Simulation summary

formula  space group  method  result
orthorhombic ordered K0.75Li0.25Si  Pnma  r2SCAN  field gradient Vzz (Li) -0.189 ×10²¹ V/m²; field gradient's asymmetry (Li) 0.07; quadrupole coupling size (Li) 0.183 MHz; highest NQR line (Li) 0.092 MHz
triclinic Y6RuBr10 (yttrium ruthenium bromide)  P-1  r2SCAN+rVV10  field gradient Vzz (Ru) -21.3 ×10²¹ V/m²; field gradient's asymmetry (Ru) 0.13; quadrupole coupling size (Ru) 237 MHz; highest NQR line (Ru) 70.9 MHz
tetragonal Y2NiAl4Ge2 (yttrium nickel aluminum germanide)  I4/mmm  r2SCAN  field gradient Vzz (Al) 3.36 ×10²¹ V/m²; field gradient's asymmetry (Al) 0.64; quadrupole coupling size (Al) 11.9 MHz; highest NQR line (Al) 3.35 MHz; field gradient Vzz (Ge) 2.40 ×10²¹ V/m²; field gradient's asymmetry (Ge) 0.00
trigonal CaMg2RuH8 (calcium magnesium ruthenium hydride)  P-3m1  r2SCAN  field gradient Vzz (Ca) -3.33 ×10²¹ V/m²; field gradient's asymmetry (Ca) 0.00; quadrupole coupling size (Ca) 3.29 MHz; highest NQR line (Ca) 0.704 MHz; field gradient Vzz (Mg) -0.67 ×10²¹ V/m²; field gradient's asymmetry (Mg) 0.00
monoclinic thallium tetrachloroaurate  C2/c  r2SCAN+rVV10  field gradient Vzz (Tl) 3.56 ×10²¹ V/m²; field gradient's asymmetry (Tl) 0.39
monoclinic Sc2Cr4Zn3C3 (scandium chromium zinc carbide)  C2/c  r2SCAN  field gradient Vzz (Sc) 2.11 ×10²¹ V/m²; field gradient's asymmetry (Sc) 0.60; quadrupole coupling size (Sc) 11.2 MHz; highest NQR line (Sc) 2.31 MHz
hexagonal praseodymium hydroxide  -  r2SCAN  field gradient Vzz (O) 13.1 ×10²¹ V/m²; field gradient's asymmetry (O) 0.05; quadrupole coupling size (O) 8.10 MHz; highest NQR line (O) 2.43 MHz; field gradient Vzz (H) 4.57 ×10²¹ V/m²; field gradient's asymmetry (H) 0.01
tetragonal intermetallic Sc4TiRh5  P4/mmm  r2SCAN  field gradient Vzz (Ti) 0.73 ×10²¹ V/m²; field gradient's asymmetry (Ti) 0.00; quadrupole coupling size (Ti) 4.37 MHz; highest NQR line (Ti) 0.937 MHz